DFT results

With r²SCAN, we obtain for Y3Zn9Al2 (space group Immm) an elastic modulus c44 of 67.2 GPa, an elastic modulus c55 of 56.6 GPa and an elastic modulus c66 of 72.2 GPa.
With r2SCAN+rVV10, we obtain for RbAuSe (space group Cmcm) an elastic modulus c11 of 46.4 GPa, an elastic modulus c12 of 2.5 GPa, an elastic modulus c13 of 1.2 GPa, an elastic modulus c22 of 46.2 GPa, an elastic modulus c23 of 22.4 GPa and an elastic modulus c33 of 29.3 GPa.
With r²SCAN, we obtain for PrEr3S6 (space group P21/m) an elastic modulus c44 of 41.4 GPa, an elastic modulus c55 of 38.4 GPa, an elastic modulus c66 of 28.6 GPa, an elastic modulus c15 of 0.6 GPa, an elastic modulus c25 of -1.0 GPa and an elastic modulus c35 of -9.9 GPa.
With r²SCAN, we obtain for Ca2RuPdSn4 (space group Amm2) an elastic modulus c44 of 33.1 GPa, an elastic modulus c55 of 40.5 GPa and an elastic modulus c66 of 64.8 GPa.